Calculated properties

rev-vdW-DF2 run on single Ir adatom on bare Ti-terminated TiN(111) (remark: the program warned about an electronic state) finished: shortest distance to an Ti atom at the transition state of the lowest-barrier hop = 2.34 Å, transition-state height above the clean surface's topmost atom, for the lowest-barrier hop = 1.80 Å, net Bader charge at the saddle point of the lowest-energy hopping path = -1.23 e, absolute value of the Hirshfeld-projected spin moment on the adatom, easiest-hop TS = 0.04 μ_B